DFT results

formula  theory  remark  result
amorphous arsenic-selenium (44 at.% As and 56 at.% Se)  HSE06  a learned potential made the glass  calculated gap without tail states 2.18 eV
a-Zr21.3Al9.4Si4.2O65.1  r2SCAN with HSE06's shift  a learned potential made the glass  calculated Tauc gap 5.39 eV; refractive index at 633 nm 1.969
a-Zr19.2La9.8Hf5.9O65  r2SCAN+rVV10  a learned potential made the glass  density 6.351 g/cm³; Young's modulus 123 GPa; mean coordination of the cations 6.58; mean bond length 2.238 Å; formation energy -3.72 eV/atom
a-IGTO (Ga:Sn:In = 37:33:30)  r2SCAN with HSE06's shift  a learned potential made the glass  refractive index at 633 nm 2.026